Crystal	Case	Theory	Remark	Result
Ge	S(Ge)–As(Ge), at the measured lattice, charge +1, atom: As with 3 Ge at 2.45 Å, part of the defect	r2SCAN ΔSCF	such values missed their lab check; one k-point can split like atoms by about 0.3 eV	As 3d XPS chemical shift vs. As on the Ge site (q = +1) -0.92 eV; initial-state term of ΔEB(As 3d) (reference: As on the Ge site, defect charge +1) -1.02 eV; final-state relaxation contribution to the As 3d BE shift (reference: As on the Ge sublattice at charge +1) 0.10 eV
AlAs	H(i)–H(i), charge 0, atom: As with 4 Al at 2.46 to 2.49 Å, 2.5 Å from the defect	HSE06 ΔSCF on r2SCAN geometries	such values missed their lab check; one k-point can split like atoms by about 0.3 eV	As 3d binding energy shift with respect to the pristine bulk 0.01 eV
As-terminated GaAs(001)/Al2O3 heterostructure	As atom (bonded to 1 As at 2.48 Å, 2 Ga at 2.49 to 2.57 Å and 1 Al at 2.72 Å; 2.5 Å from the defect's centre; 0.9 Å into the GaAs from the interface) at an As dangling bond (backed by two Ga and one Al) (charge +1; 1.0 Å into the GaAs from the interface) in a stack	PBEsol ΔSCF on HSE06 geometries	atoms' shifts narrowly missed their lab check; one small model of the interface	shift in the arsenic 3d core-electron binding energy from its mean inside the pristine GaAs 0.43 eV; initial-state component of the As 3d binding-energy shift, referenced to the average peak position inside the pristine GaAs 0.47 eV; As 3d CLS, final-state term (zero at the mean line inside defect-free GaAs) -0.04 eV
zinc-blende gallium arsenide	substitutional Tc impurity at the Ga site, charge 0, atom: As with 1 Tc at 2.39 Å and 3 Ga at 2.47 Å, 2.4 Å from the defect	r2SCAN ΔSCF	such values missed their lab check; one k-point can split like atoms by about 0.3 eV	As 3d binding energy shift with respect to the pristine bulk -0.12 eV; initial-state term of ΔEB(As 3d) (defective minus perfect crystal) -0.05 eV; final-state contribution to the As 3d core-level shift relative to the perfect crystal -0.07 eV
As-terminated In0.5Ga0.5As(001)/Al2O3 heterostructure	As atom (bonded to 1 Ga at 2.41 Å, 1 Al at 2.56 Å and 1 In at 2.69 Å; 4.2 Å from the defect's centre; 0.6 Å into the In0.5Ga0.5As from the interface) at an As dangling bond (backed by one As, one Ga and one In) with S in place of the As (charge -2; 1.0 Å into the In0.5Ga0.5As from the interface) in a stack	HSE06 ΔSCF	atoms' shifts narrowly missed their lab check; one small model of the interface; the alloy is an ordered stand-in; includes a wider rearrangement of the stack	shift in the arsenic 3d core-electron binding energy from its mean inside the pristine In0.5Ga0.5As -1.05 eV